Ti₃Zn₂Al₂ (No. 71); DFT-r2SCAN; resistivity times mean free path along worst axis: 30.7 ×10⁻¹⁶ Ω m²
SrAlGeF (P4/nmm); DFT-r2SCAN; volume: 19.8 Å³/atom
C₄H₅N₃I₂ (No. 2); r²SCAN+rVV10; elastic constant (C44): 1.9 GPa; elastic constant (C55): 2.4 GPa; elastic constant (C66): 9.9 GPa; elastic constant (C14): 0.4 GPa; elastic constant (C15): 0.7 GPa; elastic constant (C16): -4.7 GPa
ZrTi5C6 (C2/m); DFT-r2SCAN; volume: 10.7 Å³/atom
CaLa₄Te₅ (No. 139); r²SCAN+rVV10; bulk modulus: 57 GPa
La₂Pt₈Ge (No. 38); DFT-r2SCAN; width of hyperbolic range: 0.00 eV; mean interband ε2 from 800 to 2500 nm: 42
Sr2LaRh4Sn3 (P-4m2); DFT-r2SCAN; mean interband ε2 from 800 to 2500 nm: 30
Pb2CoTeO6 (R-3); r²SCAN+U; field gradient Vzz (Pb): 7.85 ×10²¹ V/m²; field gradient's asymmetry (Pb): 0.07; field gradient Vzz (Co): 8.28 ×10²¹ V/m²; field gradient's asymmetry (Co): 0.02; quadrupole coupling size (Co): 84.1 MHz; highest NQR line (Co): 18.0 MHz
V₆WCo (No. 200); DFT-r2SCAN; interband ε2 (0.5 eV): 98; interband ε2 (0.75 eV): 73; interband ε2 (1 eV): 66; interband ε2 (1.25 eV): 54; interband ε2 (1.5 eV): 51; interband ε2 (2 eV): 32
CrFeRuGe (No. 216); DFT-r2SCAN; mean Bader charge (Cr): 0.85 e; mean Bader charge (Fe): -0.08 e; mean Bader charge (Ru): -0.80 e; mean Bader charge (Ge): 0.03 e
Rb2K3TeO6 (C2/m); DFT-r2SCAN; states at the Fermi level: 0.80 per eV per atom
CrFeP (No. 62); DFT-r2SCAN; bulk over shear modulus: 1.26; longitudinal sound speed: 7.49 km/s; transverse sound speed: 4.65 km/s; mean sound speed: 5.13 km/s; Debye temperature: 677 K; minimum lattice thermal conductivity: 1.8 W/(m K)
VNiIr2 (R-3m); DFT-r2SCAN; volume: 13.1 Å³/atom
CaMgAu₄ (No. 191); DFT-r2SCAN; energy of formation: -0.55 eV/atom
VW2Ru9 (P4/mmm); DFT-r2SCAN; width of hyperbolic range: 0.00 eV; mean interband ε2 from 800 to 2500 nm: 61
Ti₂Br₃Cl₃ (No. 6); r²SCAN+U+rVV10; energy of formation: -1.64 eV/atom